| formula | symmetry | theory | electrical resistivity due to phonon scattering at 300 K in the direction of highest conductivity, calculated with r²SCAN [uOhm cm] |
|---|---|---|---|
| ThSnPo | I4/mmm | DFT-r2SCAN | 20.87 |